{"formula": "C11H13ClN2O5S", "sg": "P-1", "xc": "r2SCAN+rVV10", "closest C–H contact distance [Å]": 1.08, "closest O–N contact distance [Å]": 1.22, "dNN(C–C) [Å]": 1.38, "closest C–O contact distance [Å]": 1.41, "closest O–S contact distance [Å]": 1.44, "closest C–N contact distance [Å]": 1.46}
{"formula": "MnPt5Zn4", "sg": "P4/mmm", "xc": "r2SCAN meta-GGA", "closest Pt–Zn contact distance [Å]": 2.66, "closest Mn–Pt contact distance [Å]": 2.72}
{"formula": "Mn(H2PO4)2·4H2O", "sg": "P-1", "xc": "r2SCAN+U+rVV10", "closest H–O contact distance [Å]": 0.97, "closest P–O contact distance [Å]": 1.50, "closest Mn–O contact distance [Å]": 2.13}
{"formula": "C16H24CaN6O10S4", "sg": "P-1", "xc": "r2SCAN+rVV10", "closest C–S contact distance [Å]": 1.70, "closest Ca–O contact distance [Å]": 2.30}
{"formula": "Zr-Rh-Ga compound ZrRhGa", "sg": "P63/mmc", "xc": "r2SCAN meta-GGA", "closest Rh–Ga contact distance [Å]": 2.58, "dNN(Zr–Zr) [Å]": 2.86}
{"formula": "Mg-Hf-Rh compound Mg2HfRh3", "sg": "P-3m1", "xc": "r2SCAN meta-GGA", "closest Hf–Rh contact distance [Å]": 2.64, "closest Mg–Rh contact distance [Å]": 2.66}
{"formula": "rubidium vanadium bromide RbV2Br6", "sg": "C2/m", "xc": "r2SCAN+U+rVV10", "closest V–Br contact distance [Å]": 2.58, "closest Rb–Br contact distance [Å]": 3.37}
{"formula": "sodium niobium sulfide Na2NbS3", "sg": "P-1", "xc": "r2SCAN meta-GGA", "closest Nb–S contact distance [Å]": 2.41, "closest Na–S contact distance [Å]": 2.74}